wolframite-type indium vanadate in P2/c, no. 13, (001) face, 9.8 Å thin film by DFT (r2SCAN) → average nearest-neighbor distance 1.819 Å, vertical distance between the film's topmost and bottommost nuclei 9.163 Å, minimum nearest-neighbour distance 1.675 Å
WPd4 in I4/m, no. 87, (001) face, 3.8 Å thin film by DFT (r2SCAN) → average nearest-neighbor distance 2.581 Å, vertical distance between the film's topmost and bottommost nuclei 2.144 Å, minimum nearest-neighbour distance 2.581 Å
ZrTeS4 in P2/m, no. 10, 2D form, 4L by HSE06+D3 → average nearest-neighbor distance 2.575 Å, thickness between the outermost atoms 21.02 Å, average interlayer spacing 6.031 Å
bismuth selenoiodide in P21/m, no. 11, 2D form, 1 monolayer by HSE06+D3 → average nearest-neighbor distance 2.938 Å, thickness between the outermost atoms 3.959 Å, a 4.231 Å, cell length b 7.449 Å
Sc3RuCo2Sn3 in P-62m, no. 189, (10-10) face, 19.2 Å thin film by DFT (PBEsol) → average nearest-neighbor distance 2.649 Å, vertical distance between the film's topmost and bottommost nuclei 17.33 Å, minimum nearest-neighbour distance 2.564 Å
Mn3Co2 in C2/m, (110) surface, 8.8 Å film by DFT (PBEsol) (remark: doubtful) → average nearest-neighbor distance 2.305 Å, vertical distance between the film's topmost and bottommost nuclei 7.719 Å, minimum nearest-neighbour distance 2.229 Å
KGeO6I in P312, (11-20) surface, 10.1 Å film by hybrid DFT (HSE06) → average nearest-neighbor distance 1.913 Å, vertical distance between the film's topmost and bottommost nuclei 10.09 Å, minimum nearest-neighbour distance 1.650 Å
NaCl-type cerium antimonide, (001) face, 6.3 Å thin film by DFT (PBEsol) → average nearest-neighbor distance 3.135 Å, vertical distance between the film's topmost and bottommost nuclei 3.394 Å, minimum nearest-neighbour distance 3.135 Å
Co3Al in P-6m2, no. 187, (11-20) face, 7.7 Å thin film by DFT (PBEsol) → average nearest-neighbor distance 2.364 Å, vertical distance between the film's topmost and bottommost nuclei 6.969 Å, minimum nearest-neighbour distance 2.305 Å
ScAu4 in I4/m, no. 87, (001) face, 4.0 Å thin film by DFT (r2SCAN) → average nearest-neighbor distance 2.787 Å, vertical distance between the film's topmost and bottommost nuclei 2.078 Å, minimum nearest-neighbour distance 2.787 Å
V4Ru4Ir5 in I4/m, no. 87, (100) face, 9.7 Å thin film by DFT (PBEsol) → average nearest-neighbor distance 2.497 Å, vertical distance between the film's topmost and bottommost nuclei 8.927 Å, minimum nearest-neighbour distance 2.423 Å
TaMoSi, slab model of the (010) surface, approximately 12 Å in thickness, {100}-oriented in the parent tetragonal frame, vanadium in place of the outermost tantalum by DFT (PBEsol) → average nearest-neighbor distance 2.495 Å, thickness between the outermost atoms 10.25 Å, separation between a replacement atom and the closest atom in the rest of the thin film 2.366 Å
CsCu5Se3 in Pmma, (100) surface, 19.8 Å film by DFT (r2SCAN) → average nearest-neighbor distance 2.517 Å, vertical distance between the film's topmost and bottommost nuclei 19.35 Å, minimum nearest-neighbour distance 2.254 Å
Ca2Pd2Ag in Immm, no. 71, (100) face, 4.5 Å thin film by DFT (r2SCAN) → average nearest-neighbor distance 2.718 Å, vertical distance between the film's topmost and bottommost nuclei 3.015 Å, minimum nearest-neighbour distance 2.623 Å
Sn2Ge3Te5 in Cm, no. 8, (010) face, 4.3 Å thin film by DFT (PBEsol) → average nearest-neighbor distance 2.799 Å, vertical distance between the film's topmost and bottommost nuclei 2.379 Å, minimum nearest-neighbour distance 2.758 Å
Zr5Mo in P4/mmm, no. 123, (101) face, 12.7 Å thin film by DFT (r2SCAN) → average nearest-neighbor distance 2.846 Å, vertical distance between the film's topmost and bottommost nuclei 12.09 Å, minimum nearest-neighbour distance 2.620 Å